[PBEsol] Cd3Zn2SeSTe3 (Cm): formation energy from the elements = -0.46 eV/atom
[HSE12s] RbCuO (Cmcm, no. 63): calculated bandgap energy = 2.59 eV